Simulation summary

## V2TiO6 (#136)
r2SCAN results
G-modulus: 116 GPa
E-modulus: 302 GPa

## Ga4ZnTaHfGe (#3)
r2SCAN results
G-modulus: 89 GPa
E-modulus: 216 GPa

## RbPbAu3Si2Te6 (P312)
r2SCAN+rVV10 results
G-modulus: 8 GPa
E-modulus: 22 GPa

## ZnBe5As2Se3 (#44)
r2SCAN+rVV10 results
G-modulus: 53 GPa
E-modulus: 131 GPa

## Pd2GaVO4 (R-3m)
r2SCAN results
G-modulus: 72 GPa
E-modulus: 190 GPa

## Cr4YLa3O16 (#1)
r2SCAN+U results
G-modulus: 44 GPa
E-modulus: 117 GPa

## Zr6CCl12 (R-3)
r2SCAN results
G-modulus: 21 GPa
E-modulus: 50 GPa

## Ti3V2O11 (C2)
r2SCAN+U results
G-modulus: 60 GPa
E-modulus: 161 GPa

## VSm3O7 (#12)
r2SCAN results
G-modulus: 41.2 GPa
E-modulus: 108 GPa

## BeMgLiBC2 (#51)
r2SCAN results
G-modulus: 123 GPa
E-modulus: 288 GPa

## La4PdTe4 (P-43m), no spin
r2SCAN results
G-modulus: 20.6 GPa
E-modulus: 55.1 GPa

## NiGeO3 (#14)
r2SCAN+U results
G-modulus: 61 GPa
E-modulus: 158 GPa